| Compound | Space group | Case | Method | Remark | Result | measured |
|---|---|---|---|---|---|---|
| amorphous oxide with a metal composition of In:Ga:Zn = 1:3:6 | - | O atom (bonded to 1 Ga and 2 Zn; 3.09 Å from the defect) at interstitial H (charge +1; as a hydroxyl; nearest metals Zn at 2.4 Å, Ga at 2.5 Å, Zn at 2.6 Å, Zn at 2.8 Å and Zn at 2.9 Å) | r²SCAN | not checked against measurements; a learned potential made the glass; without the cell's charged background, about 0.2 eV higher per unit of positive charge; with the core hole its sign may differ | initial-state O 1s binding-energy shift (relative to its element's mean in the defect-free film) -0.07 eV; initial-state O 1s binding-energy shift (relative to the same atom without the defect) 0.02 eV | - |
| a-HfO2 (6.7 OH/nm²) | - | reaction O-H* + HfCp2Me2 → O-Hf(C5H5)2Me* + CH4 (HfCp2Me2 = bis(cyclopentadienyl)dimethylhafnium) at a full inhibitor layer of aniline (bound by aniline + OH* → C6H6N* + H2O; 4.2 per nm²), less one molecule per cell,, 1.19 nm² supercell | rev-vdW-DF2//r²SCAN+rVV10 | not checked against measurements; a surface atom is drawn up, over an unknown barrier; one patch of a glass that a learned potential made | reaction energy (from the separated reactants to the adsorbed products) -0.40 eV; reaction energy (from the separated reactants to the separated products) -0.55 eV | - |
| β-silicon nitride | - | Ir_Si defect, μ_tot(q = -3) = 0 μB, μ_tot(q = -4) = 1 μB | HISS | a lower electronic state was found; an unsure charge correction; such values missed their lab check | vertical emission energy if radiative (electron capture at charge -3) 0.34 eV; vertical photoionization energy (electron release from charge -4) 2.87 eV; vertical emission energy if radiative (hole capture at charge -4) 3.76 eV; vertical photoionization energy (hole release from charge -3) 6.28 eV | - |
| cubic diamond (carbon) | - | N_C–C_i pair, minimum-energy configuration at every charge state | HSE | - | lowest principal value of the elastic dipole (positive if it expands the crystal) (charge +1, Fermi level at the valence band top) 8.3 eV; middle principal value of the elastic dipole (positive if it expands the crystal) (charge +1, Fermi level at the valence band top) 20.5 eV; highest principal value of the elastic dipole (positive if it expands the crystal) (charge +1, Fermi level at the valence band top) 56.0 eV | - |
| reaction Hf(N(CH3)2)(NH)* + H* → Hf(NH)* + HN(CH3)2* on Hf/N-terminated HfN(100) | - | - | RPBE//rev-vdW-DF2 | the program warned about an electronic state; the saddle is only one stage's, and another may be higher; DFT didn't follow the whole path | activation barrier from the separately adsorbed reactants 1.96 eV | - |
| corundum (aluminum oxide) | - | Ru_i defect, charge state -2 | r²SCAN | - | Bader charge of O (one atom 3.1 Å from the defect's centre, the higher in value of 2 sorts there) -1.62 e; Bader charge of Al (one atom 3.6 Å from the defect's centre) 2.50 e | - |
| substrate-free ZrO2 film 6 cation layers thick, cut parallel to the (-111) plane of the monoclinic P21/c crystal | - | bare, doped with 2 N for O and 1 O vacancy per 44 Å² cell, dopants in the second cation layer | LDA on r²SCAN+rVV10 geometries | not checked against measurements | solution energy (taking up NH3 and giving off H2O) 3.007 eV per N; change on doping in the vacuum-level step (face near the dopants minus far face) 0.26 eV | - |
| dried a-SiO2 with strained, exposed Si atoms and 1.4 free OH groups per nm² | - | C atom (in C11H13Hf; bonded to H, 2 C and Hf; one of 10 alike) of reacted HfCp2Me2 (split into C11H13Hf (on O) and CH3 (on Si)), coverage 0.69 × 10¹⁴ cm⁻² | PBEsol ΔSCF on r²SCAN+rVV10 geometries | not checked against measurements; one small patch, and a learned potential made the glass; the surface is metastable, as it has a lower form; other products may be lower | core-level C 1s binding-energy shift (relative to C bonded to H, 2 C and Hf in gaseous HfCp2Me2) 0.05 eV | - |
| the reaction C2* → 2 C* on Ni-terminated δ-Ni2Si(100) (axes b < a < c) | - | - | harmonic transition-state theory on RPBE//rev-vdW-DF2 | the surface itself rearranges | log10 of the forward rate constant in s⁻¹ (200 °C) -10.6; log10 of the forward rate constant in s⁻¹ (300 °C) -6.5; log10 of the forward rate constant in s⁻¹ (400 °C) -3.5; log10 of the backward rate constant in s⁻¹ (300 °C, per site at unit coverages) 4.4 | - |
| GaAs(100)-(2×2), ending in As-S pairs | - | surface Ga atom (bonded to 3 As and S; 1.5 Å below the surface's top heavy atom; one of 8 alike) | r²SCAN+rVV10 | - | shortest bond length Ga-As 2.41 Å; longest bond length Ga-As 2.52 Å; bond length Ga-S 2.44 Å | - |
| gas-phase reaction Cu(iPr-amd) → Cu(CH3) + CH3CH(CH3)NC(CH3)NCHCH3 | - | iPr-amd: N,N'-diisopropylacetamidinate | transition-state theory on ωB97M(2)//PBE0-D3(BJ) with Lindemann falloff | the same calculation in ωB97M-V missed its lab check on main-group rates; the saddle lies below the separated products | log10 of the rate constant in s⁻¹ (300 °C, in 100 Pa of N2) 4.5 | - |
| D88 Zr5Si3 | - | r2SCAN-relaxed structure | GGA-PBEsol | - | mean Fermi velocity 3.86 ×10⁵ m/s | - |
| the gas-phase reaction Ti(N(CH3)2)4 + cyclo[NHSiH2NHSiH2] → Ti(cyclo[NSiH2NHSiH2])(N(CH3)2)3 + HN(CH3)2 | - | second reactant: a molecular model of a silazane ring of two Si; surface modeled: silicon nitride | transition-state theory with Eckart tunneling on r²SCAN-D4//ωB97X-D3(BJ) | not checked against measurements; a structure keeps a stray imaginary mode | log10 of the rate constant in cm³ molecule⁻¹ s⁻¹ (100 °C, high-pressure limit) -19.7; log10 of the rate constant in cm³ molecule⁻¹ s⁻¹ (200 °C, high-pressure limit) -19.0; log10 of the rate constant in cm³ molecule⁻¹ s⁻¹ (300 °C, high-pressure limit) -18.4; log10 of the rate constant in cm³ molecule⁻¹ s⁻¹ (400 °C, high-pressure limit) -18.0 | - |
| dissociation of cyclo[CH2CH2CH2CH2CHCH]* into cyclo[CH2CH2CH2CHCHCH]* and H* on the Ru/Si-terminated (110) slab of CsCl-type RuSi | - | - | harmonic transition-state theory on RPBE//rev-vdW-DF2 | - | log10 of the backward rate constant in s⁻¹ (300 °C, per site at unit coverages) 8.3; log10 of the reaction probability per collision from the gas (300 °C) -15.9 | - |
| Si-doped tetragonal ZrO2 (P42/nmc) with 6.25% of the cation sites substituted | - | polar-phase (001) in-plane lattice, ε∥ = -2%, this phase in its lowest-energy epitaxial orientation, single quasirandom Zr30Si2O64 supercell | r²SCAN | not checked against measurements | shortest edge of the pseudocubic cell 4.958 Å; middle edge of the pseudocubic cell 5.119 Å; longest edge of the pseudocubic cell 5.222 Å | - |
| (111)-oriented CoSi2 with a bare surface ending in the atomic planes Si, Co, Si | - | O atom (in CO; bonded to C) of reacted Co(CO)3(NO) (split into C2CoNO3 (on Co and Si) and CO (on Co)), coverage 0.91 × 10¹⁴ cm⁻² | PBEsol ΔSCF on r²SCAN+rVV10 geometries | its lab check passed, but had no case like this; other products may be lower | core-level O 1s binding energy (from the Fermi level, calibrated to one measured line) 532.05 eV | - |
| aqueous conversion of [B(H3SiO4)(OH)3]⁻ (tetrahedral, singlet, ligand bound by 1 O, protonated at O ×3) to [BO(H3SiO4)(OH)]⁻ (trigonal planar, singlet, ligand bound by 1 O, protonated at O ×3) | - | balanced by liquid water; ligand, in any protonation state: silicate | r²SCAN-D4/SMD//B3LYP-D4 with no outer waters | not checked against measurements | standard Gibbs energy change at 25 °C 9.7 kJ/mol | - |
| amorphous SiOCN with 11% H (modelled as Si40O40N18C10H14) | - | one HF molecule, at one cell's bottleneck, in a ring of 12 Si, 1 C, 5 N and 6 O atoms, centred 2.33 Å from the nearest atom of the undisturbed glass, closest contact H to H 1.78 Å | transition-state theory on r²SCAN+rVV10 | not checked against measurements; the glass is a bond-switching model; may hold only below about 10^0 Pa; for the intact gas, which may also react with the glass; one of the path's saddles is unconfirmed, so the barrier may be too low; uncertain by an order of magnitude or more; a real film may be far more permeable | log10 of the permeability in mol/(m s Pa) (that cell's, dilute gas, 25 °C) -10.6 | - |
| the aqueous equilibrium [Hf(C6H5O7)(OH)(H2O)3] ⇌ [Hf(C6H5O7)(OH)2(H2O)2]⁻ + H⁺ | - | ligand, in any protonation state: citrate | ωB97M-V/C-PCM//B3LYP-D4 with no outer waters and a literature proton hydration energy | the same calculation in ωB97M-V/SMD missed its lab check | pKa at 25 °C -0.8 | - |
| wurtzite GaN with 4.17% Y on the cation sublattice | - | cell and ions relaxed to zero stress, single Ga46Y2N48 SQS cell | HSE | not checked against measurements | longitudinal sound speed along c at open circuit 7.87 km/s | - |
| reaction MoO(OH)* → MoO* + OH* on Mo/Si-terminated tetragonal MoSi2(110) | - | - | optB88-vdW//rev-vdW-DF2 | the same calculation in rev-vdW-DF2 missed its lab check | activation barrier from the adsorbed reactant 1.71 eV | - |
| cleavage of the Ge–Ge bond in the Ge cluster model Ge(GeH3)2F-GeH3 by aqueous HF2⁻ | - | 3 additional explicit water molecules, 1 M etchant, associative mechanism | ωB97M-V/C-PCM//B3LYP-D4 | this method missed its lab check; in ωB97M-V/SMD it lies below a neighboring minimum, so is no barrier from that side | Gibbs energy of the second transition state relative to the separated reactants (Ge-F forms, Ge-Ge breaks and H transfer, 25 °C) 119.8 kJ/mol; Gibbs energy of the third transition state relative to the separated reactants (H transfer, 25 °C) 123.9 kJ/mol | - |
| gaseous HNO⁺ | - | doublet, cation of: nitroxyl | ωB97X-D3(BJ) | - | N-O distance 1.118 Å; N-H distance 1.076 Å; H-N-O angle 124 degrees | - |
| interstitial C at the metastable form of the coincidence interface of Si-terminated NiSi2(111) with O-terminated α-quartz SiO2(0001) | - | one solute atom per 0.88 nm², with SiO2 strained 2.4% and 2.4% to fit a 7:4 surface-cell match at 19.1° rotation | GGA-PBEsol | the same calculation in r2SCAN missed its lab check; an idealized interface, with no sites tried inside the SiO2; the partner has distorted; the clean interface may be only metastable; the conductor would break within itself first; the fracture surfaces are metastable; the bare oxygen-rich face may have a lower form | Rice-Wang change in the work of separation per solute atom (negative if embrittling) (solute on the NiSi2 fracture surface) -0.26 eV | - |
| pristine C54-TiSi2(001) | - | tricarbonyl(trimethylenemethane)ruthenium adsorbed on a full inhibitor layer of (dimethylamino)trimethylsilane (bound by SiMe3(NMe2) → SiC3H9* + C2H6N*; 1.3 per nm²), 1.57 nm² periodic slab, gas held at 10 Pa | transition-state theory on r²SCAN+rVV10 | not checked against measurements; the slab has a lower form; with estimated vibrations | log10 of the equilibrium fractional coverage by the intact molecule, ignoring reactions (250 °C) -9.1 | - |
| alpha-tungsten | - | - | RPBE | not checked against measurements | electron-phonon coupling constant λ 0.265; transport electron-phonon coupling constant λ_tr 0.267; logarithmic average phonon energy ω_log 18.4 meV | electron–phonon coupling constant = 0.29 (empirical value) |
| Cl substituting for Al at the metastable form of the coincidence interface of RuAl(110) with O-terminated α-quartz SiO2(0001) | - | one solute atom per 1.26 nm², with SiO2 strained 1.1% and -1% to fit a 10:6 surface-cell match at 0° rotation | r²SCAN | this method missed its lab check; an idealized interface, with no sites tried inside the SiO2; the partner has distorted; the clean interface may be only metastable; may not be fully relaxed; the host has moments that may be an artifact; the interface was relaxed in a higher electronic state; the conductor would break within itself first; the fracture surfaces are metastable; the bare oxygen-rich face may have a lower form | Rice-Wang change in the work of separation per solute atom (negative if embrittling) (solute on the RuAl fracture surface) -1.55 eV; change in the work of separation per area (solute on the RuAl fracture surface) -0.20 J/m² | - |
| ZrAl3 (zirconium trialuminide) | I4/mmm | (103)-oriented surface, outer planes as cut: Al/Al/Al/Al at depths of 0.0/0.4/0.8/1.2 Å, number 1 by rising energy of 2 such terminations, which differ deeper down, axes: 4.0 × 4.0 × 17.3 Å | rev-vdW-DF2 | not checked against measurements | work function 4.45 eV | ZrAl3 (phase not stated): work function = 3.31 eV (1400 K, approximate) |
| conversion of adsorbed Al(CH3)3Cl and adsorbed ScCl2 into adsorbed Al(CH3)2Cl and adsorbed Sc(CH3)Cl2 on Al/Sc-terminated Al3Sc(111) | - | - | harmonic transition-state theory on r²SCAN+rVV10//rev-vdW-DF2 | the same calculation in rev-vdW-DF2 missed its lab check on barriers; an adsorbate has partly split; the saddle is only one stage's, and another may be higher; DFT didn't follow the whole path | log10 of the forward rate constant in s⁻¹ (200 °C, per site at unit coverages) 10.6; log10 of the forward rate constant in s⁻¹ (300 °C, per site at unit coverages) 10.9; log10 of the forward rate constant in s⁻¹ (400 °C, per site at unit coverages) 11.2 | - |
| 4H-silicon carbide | P63mc | Sc_C defect, polytype 4H, h site, charge q = +1, relaxed off-site into a configuration resembling Sc_i–V_C, free-carrier scattering omitted, defect density 1e20/cm³ | PBEsol (partly with r²SCAN force constants) + T-matrix and Boltzmann transport | the same calculation in r2SCAN missed its lab check on dopants that give free carriers; from a small supercell, whose images affect the defect strongly | mean phonon-defect scattering rate from the mass change alone (2 THz) 0.12 ns⁻¹; mean phonon-defect scattering rate from the mass change alone (3 THz) 0.70 ns⁻¹; mean phonon-defect scattering rate from the mass change alone (4 THz) 2.7 ns⁻¹; mean phonon-defect scattering rate from the mass change alone (6 THz) 30 ns⁻¹; mean phonon-defect scattering rate from the mass change alone (8 THz) 80 ns⁻¹; mean phonon-defect scattering rate from the mass change alone (12 THz) 36 ns⁻¹ | - |
| bare Mo(110) | - | reaction HfCl4 → HfCl3* + Cl* at a full inhibitor layer of aniline (bound by aniline → C6H6N* + ½ H2; 2.6 per nm²), 1.54 nm² cell | rev-vdW-DF2//r²SCAN+rVV10 | not checked against measurements; an unconfirmed saddle; the inhibitors move aside, over an unknown barrier | transition-state energy (relative to the separated reactants) 0.44 eV; activation barrier (from the adsorbed state) 0.97 eV; shift of the transition-state energy by the inhibitor (inhibited less uninhibited surface, each at its best site) 3.28 eV | - |
| the gas-phase dissociation Ir(C5Me5)(cod)⁺ → Ir(cod) + C5Me5⁺ | - | cod: 1,5-cyclooctadiene | ωB97M-V//ωB97X-D3(BJ) | not checked against measurements | dissociation energy at 0 K 5.82 eV | - |